According to r2SCAN, rhombohedral PbHgTi₂O₆ (space group No. 146) has a magnetic moment of 0.00 μB per atom.
According to r2SCAN+rVV10, trigonal CaZn₂Sb₂ (space group No. 164) has a magnetic moment of 0.00 μB per atom.
According to r2SCAN, cubic GeF₃ (space group No. 221) has a magnetic moment of 0.00 μB per atom.
According to r2SCAN, hexagonal Cd₄Se₃S (space group No. 186) has a magnetic moment of 0.00 μB per atom.
At the r2SCAN level, orthorhombic Zn₄H₂SCl₄ (space group No. 36) shows a magnetic moment of 0.00 μB per atom.
At the r2SCAN level, orthorhombic Tm₃S₄ (space group No. 65) (remark: 4f moments left out) shows a magnetic moment of 0.00 μB per atom.
At the r2SCAN+U level, tetragonal Sr₂NiTaO₆ (space group No. 87) (remark: the magnetic order is undecided) shows a magnetic moment of 0.00 μB per atom.
At the r2SCAN level, orthorhombic Ba₂BeTe₃ (space group No. 62) shows a magnetic moment of 0.00 μB per atom.
According to revTPSS, orthorhombic FeNiB₂ (space group No. 26) (remark: the magnetic order is undecided) has a magnetic moment of 0.00 μB per atom.
At the r2SCAN level, monoclinic NbOF₃ (space group No. 9) shows a magnetic moment of 0.00 μB per atom.
At the r2SCAN level, tetragonal MnFe₂GeN (space group No. 140) shows a magnetic moment of 0.40 μB per atom.
According to r2SCAN, rhombohedral KBaTiTaO₆ (space group No. 160) has a magnetic moment of 0.00 μB per atom.
At the r2SCAN+rVV10 level, Sn2TeSe (space group Pmc21) shows a magnetic moment of 0.00 μB per atom.
According to r2SCAN, hexagonal SiC (space group No. 173) has a magnetic moment of 0.00 μB per atom.
According to PBEsol, tetragonal Sr₂AgSc₂Ge₂VO₁₂ (space group No. 142) has a magnetic moment of 0.00 μB per atom.
At the r2SCAN+U level, TiW3O8 (space group P3m1) shows a magnetic moment of 0.00 μB per atom.